GGA-PBE gives LuCu5 in #216 (-1% biaxial strain in the (001) plane) an average DOS within approximately ±0.2 eV of the Fermi level of 0.525 states/eV per atom. GGA-PBEsol gives Sr2ZrRuO6 in I4/m (+1.5% biaxial strain in the (001) plane) an average DOS within approximately ±0.2 eV of the Fermi level of 0.272 states/eV per atom, a spin polarization P close to the Fermi level of -95.49 %, a maximum spin magnetic moment on a single atom of 1.057 μ_B, a strain-induced change in total energy of 5.608 meV atom⁻¹ and an average of the two in-plane principal stresses (tension taken as positive) of 4.785 GPa. LDA predicts that Ti2InN MAX phase (-2.25% uniaxial strain along [11-20]) has an average DOS within approximately ±0.2 eV of the Fermi level of 0.480 states/eV per atom, a strain-induced change in total energy of 5.153 meV atom⁻¹ and a σ_uniaxial (tensile > 0) of -5.812 GPa. GGA-PBEsol predicts that CrFe2Si in Fm-3m has an average DOS within approximately ±0.2 eV of the Fermi level of 1.437 states/eV per atom, an average Fermi velocity of 1.058 10⁵ m/s, a spin polarization P close to the Fermi level of 97.66 %, a maximum spin magnetic moment on a single atom of 1.371 μ_B, an intraband plasma frequency ωp (isotropic average) of 2.062 eV and a mean ρ0 × λ over crystal directions of 15.05 10⁻¹⁶ Ω m². RPBE gives PtCu3As2 in #115 an average DOS within approximately ±0.2 eV of the Fermi level of 0.368 states/eV per atom. r²SCAN predicts that 4H-copper has an average DOS within approximately ±0.2 eV of the Fermi level of 0.294 states/eV per atom and an average Fermi velocity of 10.86 10⁵ m/s. LDA predicts that CrB-type strontium monosilicide (+2.4% biaxial strain in the (100) plane, other dimensions held) has an average DOS within approximately ±0.2 eV of the Fermi level of 0.393 states/eV per atom. WC predicts that B2 AuCd in Pm-3m (+1% biaxial strain in the (110) plane) has an average DOS within approximately ±0.2 eV of the Fermi level of 0.251 states/eV per atom and an average Fermi velocity of 14.99 10⁵ m/s. GGA-PBEsol gives MnFe in #129 (+0.75% biaxial strain in the (001) plane) an average DOS within approximately ±0.2 eV of the Fermi level of 1.338 states/eV per atom, an average Fermi velocity of 1.900 10⁵ m/s, a spin polarization P close to the Fermi level of 49.60 %, a maximum spin magnetic moment on a single atom of 2.189 μ_B, a strain-induced change in total energy of 0.939 meV atom⁻¹ and an average of the two in-plane principal stresses (tension taken as positive) of 1.857 GPa. GGA-PBE gives NiCu in #164 an average DOS within approximately ±0.2 eV of the Fermi level of 1.115 states/eV per atom, an average Fermi velocity of 2.653 10⁵ m/s, a spin polarization P close to the Fermi level of -62.17 % and a maximum spin magnetic moment on a single atom of 0.456 μ_B. GGA-PBE predicts that AuGaOS in #156 has an average DOS within approximately ±0.2 eV of the Fermi level of 0.483 states/eV per atom and an average Fermi velocity of 2.411 10⁵ m/s. GGA-PBEsol predicts that NiCo2SiGe in #187 has an average DOS within approximately ±0.2 eV of the Fermi level of 0.893 states/eV per atom. r²SCAN gives Au2CuSn in P3m1 an average DOS within approximately ±0.2 eV of the Fermi level of 0.371 states/eV per atom. PBE+D3(BJ) gives a sheet of Mo3SnTe8 (-1.2% biaxial strain in its plane) an average DOS within approximately ±0.2 eV of the Fermi level of 0.429 states/eV per atom, a strain-induced change in total energy of 3.177 meV atom⁻¹ and an average in-plane stress σ2D (+ tensile, − compressive) of -2.259 N/m. GGA-PBEsol predicts that VRhCd2 in #225 (remark: doubtful) has an average DOS within approximately ±0.2 eV of the Fermi level of 1.299 states/eV per atom and an average Fermi velocity of 1.343 10⁵ m/s. GGA-PBEsol predicts that platinum silicide in #221 has an average DOS within approximately ±0.2 eV of the Fermi level of 0.326 states/eV per atom, an average Fermi velocity of 9.859 10⁵ m/s and an energy difference ΔE with respect to the Pnma phase of 445.1 meV atom⁻¹.